Computed values

Q: What does DFT (PBEsol) give for a neutral indium vacancy defect in InAl$_{5}$P$_{2}$As$_{4}$ (P3m1) (pure-element reservoirs, 48-atom supercell)?
A: The formation enthalpy is 2.45 eV.